With r2SCAN molecular dynamics, we obtain for a recoiling O atom in SiO2 (α-quartz structure, bonded to 2 Si, 180-atom cell at 0 K, kicked about 3° off the line of one of its bonds, towards that neighbour, 3° from pointing at a bonded neighbour, 71° from the c axis, on a line that passes 0.1 Å from the Si atom 1.6 Å ahead, one trajectory after a recoil of 51.4 eV) a number of O lattice sites left unoccupied of 1, a number of Si lattice sites left unoccupied of 1, a number of displaced atoms remaining (interstitial, off-site or antisite) of 16, a number of same-species replacements of 0.00 and a final PKA distance d_final from its starting site of 3.9 angstrom.